Computed values

* Al:Hf0.25Zr0.75O2 in the antipolar Pbca phase, 12.5 cation% Al, with compensating V_O on 3.12% of O sites, zero pressure, one Zr21Hf7Al4O62 SQS: HSE06 on r²SCAN+rVV10 geometries (remark: not checked against measurements) computed E_g (counting any defect levels) 5.23 eV
* gaseous Zr(OMe)3, name: trimethoxozirconium: binary-encounter-Bethe (BEB) theory on G0W0 levels//ωB97X-D3(BJ) (remark: not checked against measurements) total electron impact ionisation cross-section at 8 eV 0.472 Å², total electron impact ionisation cross-section at 10 eV 0.906 Å², total electron impact ionisation cross-section at 12 eV 1.97 Å², total electron impact ionisation cross-section at 15 eV 3.87 Å², total electron impact ionisation cross-section at 20 eV 8.08 Å², total electron impact ionisation cross-section at 30 eV 13.9 Å²
* N on O's site in amorphous Ga-Zn oxide (Ga:Zn = 5:1), at an O site originally bonded to Ga at 1.84 Å, Ga at 1.88 Å, Ga at 1.90 Å: DD-PBE0 (remark: a learned potential made the glass; not checked against measurements, and a related check on crystals missed; one site in one model) reaction energy for filling the oxygen vacancy with ½N2 (charge state 0 → -1, Fermi level at the CBM, negative if favorable) -1.75 eV, reaction energy for filling the oxygen vacancy with ½N2 (charge state +2 → -1, Fermi level at the CBM, negative if favorable) -4.41 eV
* (101)-oriented alpha-cristobalite SiO2 with a silanol number of 4.9 OH/nm2 (all single silanols), reaction O-Si(SiCl3)Cl(OH)* + H2O → O-Si(SiCl3)(OH)2* + HCl (co-reactant's ligand exchange; following O-H* + Si2Cl6 → O-Si(SiCl3)Cl2* + HCl and then O-Si(SiCl3)Cl2* + H2O → O-Si(SiCl3)Cl(OH)* + HCl; the grafted Si is bonded to one O of the surface; SiCl3 = trichlorosilyl), 1.63 nm² supercell: HSE06-D3(BJ)//r²SCAN+rVV10 computed thin-slab band gap including surface states before the reaction 6.85 eV, top of the slab's occupied states referenced to vacuum before the step -8.30 eV, pre-reaction slab LUMO (vs. vacuum) -1.45 eV, computed transition-state bandgap of the thin slab with surface states included 5.60 eV, computed gap between the highest occupied and lowest unoccupied levels of the reacted thin slab (surface states included, any gaseous product removed) 6.69 eV, top of the slab's occupied states referenced to vacuum after the step once any gaseous product has left -8.37 eV
* Al8SbAs7 (space group F-43m), Mg in an interstitial position, ordered alloy: DFT-HSE06 minimum Mg–As interatomic distance in charge state +2 2.53 Å
* CH3CH2CHC/HfSi(210) (Si termination, lattice parameters b < c < a): rev-vdW-DF2 net atoms-in-molecules (AIM) charge of the adsorbate -1.40 e, Δφ on adsorption at 1.07 nm² per adsorbate -0.34 eV, harmonic ν_max of the adsorbate 3018 1/cm
* elementary step SiH2I2(ads) → SiHI2(ads) + H(ads) on CO-precovered (5.7 nm⁻²) δ-Ni2Si(100) with Ni termination, indexed in the b < a < c setting, surface cell area 1.05 nm²: harmonic transition-state theory on RPBE//rev-vdW-DF2 (remark: the layer rearranges into a higher form than its reference, and a lower one may exist; it may split as it lands; no saddle was found on the path) log₁₀ of the forward rate constant k_f (s⁻¹) at 200 °C 12.9, log₁₀ of the forward rate constant k_f (s⁻¹) at 300 °C 13.0, log₁₀ of the forward rate constant k_f (s⁻¹) at 400 °C 13.1
* H2O* → OH* + H* on Mo(321) precovered with 3.6 N(CH3)2/nm², surface cell area 1.11 nm²: optB88-vdW//rev-vdW-DF2 (remark: not checked against measurements) energy change of the surface reaction, each species adsorbed on its own -1.83 eV
* Gd-doped layered hexagonal GaN (33.3% of cation sites, layers held flat), in-plane lattice fixed to that of wurtzite (0001) at -2% biaxial strain, one Ga32Gd16N48 special quasirandom structure: HSE06 on r²SCAN+rVV10 geometries (remark: this method missed its lab check; 4f levels left out) computed E_g (counting any defect levels) 2.09 eV
* polar orthorhombic (Pca21) HfO2 with Al on 12.5% of the cation sites and W on 6.25% of the cation sites, stress-free, one quasi-random Hf26Al4W2O64 cell, uniform polarization reversal with oxygen crossing the cation planes, through Pbcm: DFT (LDA) (remark: not checked against measurements) activation barrier for ferroelectric switching 151.8 meV per formula unit, relative energy of the reversed state (initial state = 0, dopants not redistributed) -1.2 meV per formula unit, ½ΔP on switching, c-axis component 77.0 μC/cm2
* clean GaN(10-10) slab, Cl atom (bonded to 2 Ga of the surface) of reacted Si2Cl6 (split into Cl4Si2 (on Ga and N) and 2 × Cl (on Ga)), areal coverage of 1.01 per square nanometer: r²SCAN+rVV10 (remark: other products may be lower) shortest Cl–Ga bond length to the surface 2.43 Å, Cl-Ga bond length to surface (max) 2.53 Å, height above the topmost non-hydrogen atom of the adsorbate-free surface 1.8 Å
* amorphous In-Ga oxide (In:Ga = 3:1), O atom (bonded to 3 In; 3.72 Å from the defect) at an O vacancy (charge +2; the missing O was bonded to 2 In and 2 Ga; nearest metals Ga at 2.2 Å, Ga at 2.3 Å, In at 2.3 Å, In at 2.4 Å and Ga at 3.6 Å): DFT-r2SCAN (remark: not checked against measurements; a learned potential made the glass; without the cell's charged background, about 0.2 eV higher per unit of positive charge; with the core hole its sign may differ) initial-state O 1s core-level binding energy shift relative to the O average in the defect-free film -0.10 eV, initial-state O 1s core-level shift (CLS) from the same atom's binding energy in the pristine structure 0.20 eV